Calculated properties

the reaction Al(CH3CH(CH2)CH3)3* + Ta(CH3)3Cl2* → Al(CH3CH(CH2)CH3)3Cl* + Ta(CH3)3Cl* on Al-terminated Al3Ta(110) / rev-vdW-DF2 / breaking Ta-Cl bond distance at the TS: 3.07 angstrom / forming Al-Cl bond distance at the TS: 3.81 angstrom / abs(ν_imag) at the TS, rigid slab: 66 cm⁻¹ / q_ads(TS), net Bader charge: -2.28 e / ZPE correction to the forward barrier: 0.06 eV